| Formula | Space group | System | Theory | Remark | Net spin on the atom (in its Voronoi cell) [electrons] |
|---|---|---|---|---|---|
| diamond cubic Si | Fd-3m | Zn on Si's site next to interstitial Cu, charge +1, spin 1, about C3v symmetry, nucleus: Si with 3 Si at 2.35 Å, 1 Zn at 2.55 Å and 1 Cu at 2.58 Å, with the most spin, mean of 3 alike | PBEsol on HSE06 geometries | the ground state is unsure; probably depends on the cell's size | 0.131 |
| 4H-SiC | - | N interstitial, 4H polytype, charge 0, spin 1/2, about Cs symmetry, nucleus: Si with 1 N at 1.71 Å and 3 C at 1.84 to 1.91 Å, 2.52 Å from the atom with the most spin, mean of 2 alike | DD-PBE0 on HSE06 geometries | - | 0.024 |